Computed values

The (001) surface of Ta2W in I4/mmm (4.9 Å film) was studied in mBEEF (remark: doubtful), where its workfunction equals 3.63 eV.

Within HSEsol, the Co2 La6 Rh1 (11-20) surface in P-31m, No. 162 (13.9 Å film) is found to have a workfunction of 2.67 eV.

Within rev-vdW-DF2, a (10-10) film of Mg3Y2Au4 (about 8 Å thick (on the ordered crystal's own axes), with Ag for the outermost Au) is found to have a workfunction of 3.61 eV.

The (100) surface of WTi3C4 in I4/mmm (6.4 Å film) was studied in HSE12s, where its workfunction equals 3.72 eV.